Calculated properties

MgTiAu2 [Fm-3m], (111) surface / r²SCAN / surface formation energy 1.29 J/m²
Ta₃Ni₇ [P1̄], (11̄0)-oriented surface, no spin / r²SCAN / surface formation energy 2.61 J/m²
LiTa₅Ru₆ [Immm], (012)-oriented surface / r²SCAN / surface formation energy 2.68 J/m²
Ta₂ReSeS₅ [Cm], (001)-oriented surface / r²SCAN / surface formation energy 0.04 J/m²